DFT (PBE) gives C3Co4Lu2Mn3 (P6/mmm, #191) a max. atomic spin moment ms of 1.770 μ_B.

DFT (PBEsol) gives Cu3Mn2 (I4/mmm, #139) ([100] axis strained uniaxially by -1%) a volume per atom of 12 A^3/atom.

LAK predicts that Fe2PBi (P-6m2) has a near-Fermi-level density of states (DOS, window half-width ≈ 0.2 eV) of 0.723 states/eV per atom, a mean Fermi speed of 4.046 10⁵ m/s, a near-EF spin polarization of -30.03 % and a max. atomic spin moment ms of 2.592 μ_B.

DFT (PBEsol) predicts that titanium orthosilicate (F-43m, #216) (pressurized to 2 GPa) has a volume per atom of 20 A^3/atom.

DFT (r2SCAN) predicts that potassium hexafluoromolybdate(III) (Fm-3m, #225) (pressurized to 15 GPa) has a magnetization M of 0.3 μB/atom.

DFT (r2SCAN) gives LuTaO4 (P-4m2) a ΔEf of -3.4 eV atom⁻¹.

DFT (PBE) gives Ge8Ni17Sr5 (Amm2, #38) a ΔEf of -0.4 eV atom⁻¹.

PET-OMat-S (machine-learned potential) gives GeIr4Si3 (Pm, #6) (remark: without LO-TO splitting) a top zone-centre optical mode of 411 1/cm.